Calculated properties

MgZn2-type Na$_2$Ba, Mg-for-Na substitution ($\mathrm{Mg_{Na}}$) (site 1 of 2), 1 in every 24 substituted by PET-OMat-S (machine-learned potential) -> substitution energy 0.1 eV
LaZrSi(100) (space group P4/nmm), t$_{film}$ = 8.5 Å by r²SCAN -> mean distance to the nearest neighbour 2.866 Å, distance between the film's outermost nuclei 6.598 Å, shortest distance between two atoms 2.724 Å
CaMgY$_2$(110) (space group P4/mmm), t$_{film}$ = 7.9 Å by r²SCAN -> density of states within about 0.2 eV of the Fermi level 1.295 states/eV per atom
HgZn4Te5 (space group Imm2), (100) surface, 8.7 Å film by LDA -> electron affinity 3.7 eV
U$_3$ReO$_{12}$ (space group Im$\bar{3}$m) by GAM (remark: doubtful) -> density of states within about 0.4 eV of the Fermi level 0.452 states/eV per atom, spin polarisation near the Fermi level 72.11 %
V$_6$AlFeN$_2$ (space group Amm2) by GGA-PBEsol -> formation energy -0.7 eV/atom
Bi3Se3O (space group P63/m) by SCAN+rVV10 (remark: doubtful) -> density of states within about 0.4 eV of the Fermi level 0.301 states/eV per atom
Ag3GeS4 (space group Pmn21), (010) surface, 13.6 Å film by r²SCAN -> density of states within about 0.2 eV of the Fermi level 0.573 states/eV per atom
W2Sn2S7Se (space group Cm) by HSE03 -> density of states within about 0.4 eV of the Fermi level 0.242 states/eV per atom
YScTe(100) (space group P4/nmm), t$_{film}$ = 8.4 Å by r²SCAN -> mean distance to the nearest neighbour 3.073 Å, distance between the film's outermost nuclei 6.653 Å, shortest distance between two atoms 3.050 Å
TaW$_4$MoN$_6$ (space group P3m1) by r²SCAN -> lattice constant a 2.948 Å, lattice constant c 18.97 Å
MgSc3Fe2 (space group P4/mmm), (110) surface, 4.4 Å film by r²SCAN -> surface energy 1.4 J/m2
Na$_2$AgPO$_4$(100) (space group I$\bar{4}$2m), t$_{film}$ = 9.6 Å by SevenNet-0 (machine-learned potential) -> surface energy 0.6 J/m2
Ga$_3$PAsSb (space group P3m1), neutral P-on-Ga antisite ($\mathrm{P_{Ga}}$) (next to 3 As and 1 P), 36-atom simulation cell, with respect to the elemental phases by N12 (remark: doubtful: it includes the strain energy of another functional's geometry) -> formation energy 2.4 eV
YScPd$_2$, (110) thin film, approx. thickness 7 Å, Cu instead of the outermost Pd by r²SCAN -> work function 3.2 eV
V2Pt9Ag (space group P4/mmm), Ir substituting for Pt (site 1 of 4), 1 in 18 by r²SCAN -> lattice constant a 3.906 Å, lattice constant c 11.78 Å, mean distance from the doped site to its 12 nearest neighbours 2.804 Å, change in volume per atom -0.385 %
Y4Ru3Ni (space group I4/mmm) by GGA-PBEsol -> elastic constant C33 199.5 GPa, elastic constant C44 41.46 GPa, Poisson's ratio (Hill average) 0.319, longitudinal speed of sound in a polycrystal 4.794 km/s, transverse speed of sound in a polycrystal 2.472 km/s, elastic Debye temperature 309.9 K
CaF2 (space group Fm-3m), Pd substituting for Ca, 1 in 8 by r2SCAN+rVV10 -> substitution energy 9.2 eV
MgY$_2$Zn$_4$ (space group C2/m) by HSE -> elastic Debye temperature 322.4 K
HfFe$_4$Pt (space group F$\bar{4}$3m) by GGA-PBEsol -> density of states within about 0.4 eV of the Fermi level 0.983 states/eV per atom, spin polarisation near the Fermi level -21.86 %, largest spin moment on one atom 1.962 μB
Al$_5$AsTe$_4$ (space group Immm) by GGA-PBEsol -> bulk modulus 64 GPa
ordered ZnS$_{0.125}$Se$_{0.875}$ (space group R3m), neutral S-on-Se antisite ($\mathrm{S_{Se}}$) (site 7 of 7), 48-atom simulation cell, with respect to the elemental phases by HSE -> formation energy -0.2 eV
silver indium ditelluride (AgInTe$_2$) (space group I$\bar{4}$2d), Lu-for-Ag substitution ($\mathrm{Lu_{Ag}}$), 1 in every 8 substituted by r²SCAN -> substitution energy -0.5 eV
YTi$_2$Ir$_2$(100) (space group I4/mmm), t$_{film}$ = 8.4 Å by MVS -> density of states within about 0.2 eV of the Fermi level 1.106 states/eV per atom
HgVO$_3$ (space group P$\bar{1}$) by r2SCAN+D3(BJ) -> volume 14 Å³/atom
tetragonal Rb2RuCl4Br2 (space group I4/mmm, #139), (100) surface, 14.2 Å slab by LDA -> density of states within about 0.2 eV of the Fermi level 0.703 states/eV per atom, spin polarisation near the Fermi level -99.66 %, largest spin moment on one atom 1.361 μB
MnSn4 (space group Fmmm) by GGA-PBEsol -> lattice constant a 6.218 Å, lattice constant b 6.275 Å, lattice constant c 12.19 Å
sodium zinc arsenate (NaZnAsO$_4$) (space group I$\bar{4}$), Sb-for-Zn substitution ($\mathrm{Sb_{Zn}}$), 1 in every 5 substituted by r²SCAN -> net spin moment of the cell 1 μB, largest spin moment on one atom 0.232 μB
zinc-blende boron monophosphide, Mn-for-B substitution ($\mathrm{Mn_{B}}$), 1 in every 27 substituted by MGGAC -> calculated widest gap near the Fermi level 1.129 eV, calculated gap between filled and empty levels 1.129 eV; vs lab value: undoped BP (F-43m): band gap = 2.02 eV
Fe$_6$Pd$_8$CoNi (space group Cmmm) by SevenNet-l3i5 (machine-learned potential) -> shear modulus (Hill average) 65.61 GPa, Young's modulus (Hill average) 174.5 GPa, highest zone-centre vibration of the computed cell 281.5 cm⁻¹, energy of mixing from Fe3Pd4Ni and Fe3Pd4Co in the I4/mmm structure 4.181 meV/atom, Poisson's ratio (Hill average) 0.330, longitudinal speed of sound in a polycrystal 5.117 km/s
CoTi$_2$S$_4$(100) (space group C2/m), t$_{film}$ = 11.0 Å by GGA-PBEsol -> density of states within about 0.2 eV of the Fermi level 0.799 states/eV per atom, spin polarisation near the Fermi level 26.03 %, largest spin moment on one atom 0.410 μB
Sc$_2$CF$_2$, 2D form by GAM -> ionization energy 4.9 eV